- cubic Y2O3 (space group Ia-3), point defect O_i, charge -1, spin 1/2, about C1 symmetry, nucleus: Y with 7 O at 2.26 to 2.38 Å, 2.26 Å from the atom with the most spin, mean of 2 alike: r²SCAN on HSE06 geometries (remark: this charge is never the stable one; the isotropic part lacks core polarization) A_iso(⁸⁹Y) 6.16 MHz, ⁸⁹Y uniaxial hyperfine constant (A∥ − a_iso)/2 -0.65 MHz